First-principles data

compound & symmetry & case & functional & remark & result \\
\hline
O interstitial near the amorphous HfO$_2$/amorphous In$_2$O$_3$ interface & - & layer: amorphous HfO$_2$, distance from interface 1: 2.5 Å, bonded atoms: 2 Hf + 1 O (charge +2), 3 Hf (charge -2) & DFT (r2SCAN) & one site in one model; a metastable level in HSE06; the same calculation in HSE06 missed its lab check & thermodynamic charge-state transition energy (+1/0) measured from the valence band top of amorphous In$_2$O$_3$ 0.11 eV \\
V2N & P-31m & Ga on V's site & DFT (r2SCAN) & - & Ga Bader charge 0.31 e; local magnetic moment on Ga 0 μB; defect relaxation volume 2.7 Å³; shortest Ga-N interatomic distance 2.12 Å; shortest Ga-V interatomic distance 2.63 Å \\
SiH$_3$CH$_3$_ad → CH$_3$_ad + SiH$_3$_ad on Cl-precovered NiSi$_2$(111) (Si-term., 9.5 Cl_ad/nm²) & - & 1.15 nm² of surface per periodic cell & harmonic transition-state theory on optB88-vdW//rev-vdW-DF2 & the same calculation in rev-vdW-DF2 missed its lab check on clean surfaces' barriers; the surface itself rearranges; the layer rearranges into a higher form than its reference, and a lower one may exist; the barrier may be too high, as the path starts above the reactants' lowest state & 300 °C reverse rate constant per site at unit coverages, log10(k/s⁻¹) -3.6 \\
one extra Ti atom in organosilicate glass (SiCOH) with a 1:1 methyl:Si ratio & - & ground-state site in each structural model, averaged over models & DFT (r2SCAN) & not checked against measurements; the glass is a bond-switching model & trap level E$_t$ − E$_v$ (+1/+2) 2.29 eV; trap level E$_t$ − E$_v$ (0/+1) 3.14 eV \\
wz-AlN containing Mg and Zr at overall cation-site fractions of 25% and 25%, with the dopants arranged in unbroken columns along [0001] & - & homogeneous ferroelectric switching via the layered hexagonal (h-BN-like) state, Al$_{24}$Mg$_{12}$Zr$_{12}$N$_{48}$ supercell, zero external stress & DFT (PBEsol) & not checked against measurements & ferroelectric switching energy barrier 40.0 meV per formula unit; ΔE between final and initial polarization states, E$_{final}$ − E$_{initial}$, with dopants kept on their original sites -1.6 meV per formula unit; P$_s$ = ΔP/2 along the c axis 89.6 μC/cm2 \\
B-Nb2O5 & C2/c & Fe on Nb's site & r²SCAN with HSE06 band edges & a charge may not be stable; less sure for a partly filled d or f shell; the host's gap is unsure; this method missed its lab check & trap level E$_t$ − E$_v$ (−2/0) 1.75 eV; trap depth E$_c$ − E$_t$ (−2/0) 2.31 eV \\
($\bar{1}$11) face of β-ZrF$_4$ & - & reaction ZrI3* + F* + SiI4(g) → ZrI4* + SiFI3(g) at a top Zr atom (originally bonded to 6 F), simulation cell with a 1.80 nm² cross-section parallel to the surface & rev-vdW-DF2//r²SCAN+rVV10 & not checked against measurements & reaction energy for uptake of the ligand 0.51 eV \\
cassiterite (SnO$_2$) & - & H-In pair (H$_{\mathrm{i}}$–In$_{\mathrm{Sn}}$), charge +1, spin 1/2, about C1 symmetry, nucleus: Sn with 6 O at 2.00 to 2.17 Å, 2.17 Å from the atom with the most spin & PBEsol on HSE06 geometries & the isotropic part lacks core polarization & isotropic component of the tin-119 hyperfine tensor 124 MHz; anisotropic ¹¹⁹Sn hyperfine coupling constant b (A∥ = a + 2b) 2.68 MHz \\
hydroxylated wurtzite-phase ZnO(10$\bar{1}$0) carrying 3.0 terminal and 3.0 bridging OH with 3.0 co-adsorbed H$_2$O per nm² & - & surface Zn atom (bonded to 4 O, and to O of the adsorbate; 1.4 Å below the adsorbate-free surface's top heavy atom) beside reacted acetic acid (split into C2H3O2 (on Zn) and H (on O)), surface coverage 0.75 nm⁻² & PBEsol ΔSCF on r²SCAN+rVV10 geometries & other products may be lower & ΔE$_B$(Zn 2p3/2) relative to the substrate line 0.38 eV \\
entrance-channel complex of the gas-phase Rh(CH$_3$O)$_2$Cl + CH$_3$OH → Rh(CH$_3$O)$_3$ + HCl protolysis & - & spin multiplicity 1 & ωB97X-D3(BJ) & - & molar entropy at 298 K and 1 bar referenced to the isolated reactants -165.7 J/(mol K); overall charge on the first reactant's atoms by Hirshfeld (stockholder) partitioning -0.14 e \\
CuAl2 & I4/mcm & free-standing 1.1 nm thick (100) film, 11 atomic layers, both faces Al-terminated and cut 1.09 Å above the next Al layer, with 3.5 F atoms/nm² adsorbed in an ordered layer on the top face, 300 K, current along [001] & PBEsol on rescaled r²SCAN geometries & not checked against measurements; partly reconstructed from the ideal cut & ballistic conductance per unit width at E − E$_F$ = -0.2 eV 12.7 G₀/nm; ballistic conductance per unit width at E − E$_F$ = -0.1 eV 12.9 G₀/nm; ballistic conductance per unit width at E − E$_F$ = +0.1 eV 11.4 G₀/nm; ballistic conductance per unit width at E − E$_F$ = +0.2 eV 10.9 G₀/nm \\
CoSi$_2$ & Fm$\bar{3}$m & vacancy-mediated migration of K, on the Si sublattice, in a pair with one Si vacancy & PBEsol on r²SCAN geometries & not checked against measurements; the host rearranges differently round the pair and the lone vacancy & vacancy–solute binding energy, positive for attraction 3.85 eV \\
reaction MoCp(CO)2(NO)* → Mo(CO)2(NO)* + (Cp)* on Mo(110) precovered with 6.8 O per nm² & - & 1.75 nm² of surface per periodic cell & harmonic transition-state theory on RPBE//rev-vdW-DF2 & an adsorbed state may be short-lived; DFT didn't follow the whole path; the saddle is mainly another motion than the bond's breaking; may be too fast, as any rise to the separated fragments isn't counted & log10 k$_f$(200 °C) in s⁻¹ -25.3; log10 k$_f$(300 °C) in s⁻¹ -18.5; log10 k$_f$(400 °C) in s⁻¹ -13.7 \\
Ti$_2$AlC & P6$_3$/mmc & vacancy-mediated migration of Ca, on the Al sublattice, in a pair with one Al vacancy & optB86b-vdW on r²SCAN geometries & not checked against measurements; a structure wasn't relaxed in its final electronic state; activation energies built on it missed their lab check & migration energy in the (001) plane 0.79 eV; highest transition-state energy among the impurity hops, referenced to the ground-state impurity–vacancy complex 0.41 eV \\
AlN & - & Hf dopant on an Al site (HfAl), charge -1, spin 1, about Cs symmetry, nucleus: Al with 4 N at 1.90 to 1.94 Å, 2.9 Å from the atom with the most spin, mean of 2 alike & hybrid DFT (HSE06) & the ground state is unsure; the isotropic part lacks core polarization & principal ²⁷Al hyperfine coupling of smallest magnitude 3.69 MHz; principal ²⁷Al hyperfine coupling of second-largest magnitude 3.99 MHz; largest-magnitude principal value of the ²⁷Al hyperfine tensor 18.9 MHz \\
splitting of GeH(OH)$_2$-SiH$_3$ (model cluster for SiGe) at its Ge–Si bond by the OH⁻ anion together with the N(CH$_3$)$_4$⁺ cation in aqueous medium & - & associative route in 1 M pre-associated etchant with 3 extra explicit solvent waters & ωB97M-V/SMD//B3LYP-D4 & this method missed its lab check; the change with temperature is unreliable; ωB97M-V's barriers for Ge and SiGe are far above those from measured etch rates & largest free energy barrier at 80 °C measured from the reactants or any preceding minimum 82.4 kJ/mol; log10(k$_{Eyring}$/s⁻¹) per bond at 80 °C with 1 mol/L pre-associated etchant 0.7 \\
amorphous indium zinc oxide with an atomic In:Zn ratio of 1:3 & - & Zn atom (neighbours O at 1.93, 1.96 and 1.96 Å; H at 1.84 Å; nearest metal In at 3.09 Å; 1.84 Å from the defect) at an O vacancy holding one H (charge +1; as H on metal; the missing O was bonded to 1 In and 3 Zn; nearest metals In at 1.8 Å, Zn at 2.1 Å, Zn at 2.2 Å, Zn at 2.2 Å and In at 3.3 Å) & LAK on r²SCAN geometries & such values missed their lab check; a learned potential made the glass & nuclear quadrupole coupling constant C_Q of ⁶⁷Zn 25.5 MHz; electric-field-gradient (EFG) asymmetry η 0.35 \\
adsorbate-free RuO$_2$(110) & - & ordered monolayer of the amine C12H27N (R-NH2 → RNH2*, R = dodecyl), surface density 2.55 molecules per nm², 1 in each cell & BEEF-vdW on rev-vdW-DF2 geometries & not checked against measurements; r2SCAN+rVV10's magnetism here may be an artefact; without spin, though the layer may be magnetic & reaction energy per molecule relative to the uncoated surface and gas-phase molecules (negative = favorable) -2.36 eV \\
H in place of one Si atom 1.5 Å below the Si-terminated IrSi(011) surface & - & axes b < a < c, H sits at the side of the vacancy, whose formation is included & BEEF-vdW on rescaled rev-vdW-DF2 geometries & the same calculation in rev-vdW-DF2 missed its lab check on pure metals; reference state: a whole plane shifted sideways, so it may depend on the slab's size & E$_{seg}$ (vs. equivalent site 4.5 Å deep, negative when this site is preferred) -0.21 eV \\
fluorinated (0001)-oriented alpha-phase Al$_2$O$_3$, fluorine areal density 10.2×10¹⁴ cm⁻² & - & ligand transfer F* + Sn(acac)2 → acac* + SnF(acac), which hands acac to a top Al atom (originally bonded to 2 O and 2 F), simulation cell with a 1.37 nm² cross-section parallel to the surface & HSE06-D3(BJ)//r²SCAN+rVV10 & not checked against measurements; the starting site has a lower form & binding energy of the reactant on the surface before reaction (negative if bound) -0.57 eV; ΔE (separated reactants → separated products) -1.47 eV; energy of the adsorbed products relative to the separated reactants, before desorption -2.45 eV; E$_{des}$ of the gaseous product 0.97 eV \\
the reaction AlH(CH3)2* → Al(CH3)2* + H* on Al/Ni-terminated NiAl(110) precovered with 3.2 PF3 per nm² & - & 0.94 nm² cell & r²SCAN+rVV10//rev-vdW-DF2 & the same calculation in rev-vdW-DF2 missed its lab check on clean surfaces' barriers & E$_a$ from the adsorbed reactant 0.09 eV; E$_a$,rev (from separately adsorbed products) 0.23 eV; E$_{TS}$ relative to the gas-phase reactant -1.85 eV; transition-state energy relative to that on the clean surface, both referenced to the gas phase 0.18 eV \\
RuF5 adsorbed on Ru/Si-terminated CsCl-type RuSi(110) precovered with 16.5 Ru per nm² & - & 0.97 nm² of surface per periodic cell & rev-vdW-DF2 & the program warned about an electronic state; it may split as it lands & shortest bond from adsorbate Ru to surface Ru 2.60 Å; smallest bond length between F of the adsorbate and Ru of the surface 2.04 Å; longest Ru-F bond length in the adsorbate 2.07 Å \\
hydroxyl-covered monoclinic HfO$_2$(001) with a bridging OH density of 7.6 × 10¹⁴ cm⁻² & - & C atom (in CH3AlCl; bonded to 3 H and Al) of the adsorbed product of the step O-H* + AlMe2Cl → O-AlMeCl* + CH4, surface coverage 0.95 nm⁻² & HSE06 ΔSCF on r²SCAN+rVV10 geometries & not checked against measurements; the product may have lower forms & C 1s core-electron binding energy shift (ΔCEBE) relative to C attached to 3 H and Al in an isolated (CH3)2AlCl molecule -1.81 eV \\
SiH2(NEt2)2 adsorbed on bare TiN(111), ending in Ti & - & coverage 0.68 per nm², reacted: split into SiC8H20N2 (on Ti) and 2 × H (on Ti), 2 Si-H and 1 C-H bonds opened and 1 Si-H bond formed & r²SCAN+rVV10 & this method missed its lab check; the slab's magnetism is unchecked; the slab's magnetism is probably much exaggerated; other products may be lower & reactive adsorption energy relative to the gas-phase molecule (negative = exothermic) -6.32 eV \\
the reaction SiH3CH3* → CH3* + SiH3* on Si-terminated Mo3Si(110) precovered with 3.7 N(CH3)2 per nm² & - & 1.35 nm² cell & optB88-vdW//rev-vdW-DF2 & not checked against measurements; the layer rearranges into a higher form than its reference, and a lower one may exist; the search may have missed a lower arrangement of the layer & ΔE$_r$ (each adsorbed species calculated separately) 0.79 eV \\
initially clean Nb(110) after adsorption of 4.3 I atoms per nm² & - & reaction HI(g) → I(surface) + 1/2 H2(g), simulation cell with a 0.92 nm² cross-section parallel to the surface & RPBE//r²SCAN+rVV10 & r2SCAN+rVV10 missed its lab check & coverage-averaged reaction energy, 0 → this coverage -2.31 eV \\
Nb(111)/wz-Al$_{0.67}$Sc$_{0.33}$N(0001)/Nb(111) heterostructure under short-circuit conditions & - & monodomain layer 8 cation planes thick, lower-fraction cation ordered into zigzag chains, abrupt junctions, bcc Nb strained to be commensurate with the layer & r²SCAN+rVV10 & not checked against measurements; the electrode is strained by up to 5.3% & ratio of the out-of-plane polarization in the middle of the film to that of the bulk 100 % \\
reaction Ir(CH$_2$CHCH$_2$)$_2$* + O* → Ir(CH$_2$CHCH$_2$)* + CH$_2$CH(CH$_2$)O* on the Ir(100) surface & - & - & harmonic transition-state theory on rev-vdW-DF2 & this method missed its lab check on barriers; only an estimate, as no saddle converged & log10 of the forward rate coefficient in s⁻¹ per surface site at 200 °C, for unit coverages of the reactants -17.1; log10 of the forward rate coefficient in s⁻¹ per surface site at 300 °C, for unit coverages of the reactants -11.6; log10 of the forward rate coefficient in s⁻¹ per surface site at 400 °C, for unit coverages of the reactants -7.7; 300 °C reverse rate constant per site at unit coverages, log10(k/s⁻¹) -10.1 \\
monoclinic ZrO$_2$ & P2$_1$/c & Y-C pair (YZr–CO), charge 0, spin 1/2, on the O site with 3 Zr at a mean 2.09 Å, about C1 symmetry, nucleus: O with 1 C at 1.44 Å and 3 Zr at 2.24 to 2.26 Å, 1.44 Å from the atom with the most spin & PBEsol on HSE06 geometries & - & ¹⁷O Fermi contact term -4.09 MHz; uniaxial hyperfine constant b of the oxygen-17 nucleus (A∥ = a + 2b) -12.4 MHz; eQV_zz/h at the ¹⁷O nucleus -6.70 MHz; spin-up minus spin-down electron count in the atom's Voronoi cell 0.079 electrons \\
diffusion of the interstitial N along the coincidence interface of tetragonal MoSi2(110) with Si-terminated 3C-SiC(111) & - & matched at 4:9 surface cells, rotated by 0.1°, SiC strained by -2% and -2.3% & RPBE & the same calculation in r2SCAN missed its lab check; an idealized interface & migration energy barrier in the [$\bar{1}$11] direction 1.99 eV; in-plane hopping barrier perpendicular to [$\bar{1}$11] 2.55 eV; lowest-direction migration energy relative to bulk 1.12 eV; migration barrier in the easiest direction minus the bulk's, plus the segregation energy -3.08 eV \\
OsAl & Pm$\bar{3}$m & vacancy-mediated migration of vanadium, on the Al sublattice, in a pair with one Al vacancy & optB86b-vdW on r²SCAN geometries & not checked against measurements; a lower, disordered structure isn't counted; in the lowest pair an atom of Os has filled the Al vacancy and left its own site empty & vacancy–solute binding energy, positive for attraction -0.01 eV \\
amorphous indium zinc oxide with an atomic In:Zn ratio of 2:1 & - & O atom (bonded to 1 In and 3 Zn; 2.74 Å from the defect) at interstitial H (charge -1; as H on metal; nearest metals In at 1.9 Å, In at 2.0 Å, In at 2.2 Å, In at 3.0 Å and Zn at 3.3 Å) & LAK on r²SCAN geometries & such values missed their lab check; a learned potential made the glass; usually not the lowest form at this charge; includes a lasting rearrangement of the glass & C_Q(¹⁷O) -1.82 MHz \\